Computed values

compound, space group, system, theory, density of states within about 0.2 eV of the Fermi level [states/eV per atom]
TiIrCuAl, F-43m, "(110) surface, 10.7 Å film", r2SCAN, 0.633